Simulation summary

Calculations on Ta substituting for V (site 1 of 2) in ZrV2SnSe8 (space group P2/m) (1 in 4) with LDA yield a mean density of states in a window of roughly ±0.4 eV centred on E$_{F}$ of 0.551 states/eV per atom, an electron spin polarization in an energy window around E$_{F}$ of 47.22 %, a net spin magnetisation per cell of 3.53 μ_B and a max. atomic spin moment m$_{s}$ of 1.738 μ_B.